DFT results

According to PET-OMat-S (machine-learned potential), ordered GaAs₀.₇₅Sb₀.₂₅ in Pmm2, No. 25 has a shear modulus (Hill average) of 35.33 GPa, a Young's modulus (Hill average) of 87.14 GPa, a Poisson's ratio (Hill average) of 0.233, a Vickers hardness (empirical estimate) of 5.334 GPa, a longitudinal speed of sound in a polycrystal of 4.450 km/s and a transverse speed of sound in a polycrystal of 2.624 km/s. At the DFT (PBEsol) level, a nanosheet of MoSe₂ (biaxial strain ε∥ = +1%) shows an ionization energy of 5.40 eV. At the r2SCAN meta-GGA level, Au₂ZnSnTe₄ in I-42m, No. 121 shows a formation energy of -0.19 eV/atom. At the AM05 level, Ca₂PbSnO₆ in I4/m, No. 87 (at a pressure of 6 GPa) shows a mean electron effective mass of 0.22 m_e.